Calculated properties

r²SCAN+rVV10//rev-vdW-DF2 run on loss of one H atom from adsorbed Rh(CH₂CHCH₂)₃ to the Rh(111) surface, leaving Rh(CH₂CHCH₂)₂(CH₂CHCH)* and H*, at an oxygen precoverage of 5.1 atoms per nm², in-plane cell area 1.57 nm² (remark: the same calculation in rev-vdW-DF2 missed its lab check on clean surfaces' barriers; an adsorbed state may be short-lived; the slab's lower magnetic state isn't used) finished: activation energy from the adsorbed reactant = 0.76 eV
r²SCAN+rVV10//rev-vdW-DF2 run on reaction Ir(C2H4)2(acac)* → Ir(C2H4)(acac)* + C2H4* on Ir(211) precovered with 7.7 O per nm², 1.82 nm² cell, acac: acetylacetonate (remark: the same calculation in rev-vdW-DF2 missed its lab check on clean surfaces' barriers; DFT didn't follow the whole path) finished: activation energy from the adsorbed reactant = 0.87 eV, apparent activation barrier, referenced to the gas-phase reactant = -1.85 eV
RPBE//rev-vdW-DF2 run on CH₃OH(ads) → CH₂OH(ads) + H(ads) on Ru(10-15) at a CO precoverage of 8.9 nm⁻², in-plane cell area 1.35 nm² (remark: the barrier may be too high, as the path starts above the reactants' lowest state; the layer rearranges into a higher form than its reference, and a lower one may exist; the search may have missed a lower arrangement of the layer; the reactant is unbound in this method, so this means little) finished: activation energy from the adsorbed reactant = 0.97 eV
RPBE//rev-vdW-DF2 run on loss of one I atom from adsorbed MoO₂I₂ to the Mo(321) surface, leaving MoO₂I* and I*, at an oxygen precoverage of 10.8 atoms per nm², in-plane cell area 1.11 nm² (remark: the layer rearranges into a higher form than its reference, and a lower one may exist; it may split as it lands) finished: activation energy from the adsorbed reactant = 0.30 eV